Na₂AuF₈ (C2/m, #12) by DFT-r2SCAN => dNN(Au–F) 1.90 Å, NN F–F separation 2.00 Å, dNN(Na–F) 2.25 Å
Hf₂ZrFe (Cmcm, #63) by DFT-r2SCAN => dNN(Hf–Fe) 2.60 Å, dNN(Zr–Fe) 2.70 Å